Si substituting for Ge (next to 4 Ir and 5 Ni) in IrNi3Ge2 (Pmc21) (1 in 8) was studied in PET-OMat-S (machine-learned potential), where its energy of substitution equals -0.96 eV.

CaMgRh2Ge2 (C2/m) was studied in r2SCAN-L, where its density of states within about 0.4 eV of the Fermi energy equals 0.466 states/eV per atom.

Within PBEsol, the (010) surface of Y3RhNi (P21/m) (11.8 Å film) is found to have a density of states within about 0.2 eV of the Fermi energy of 0.794 states/eV per atom.

Within PET-OMat-S (machine-learned potential), Au6CuAl2 (Fmmm) is found to have a formation energy from the elements of -0.26 eV per atom.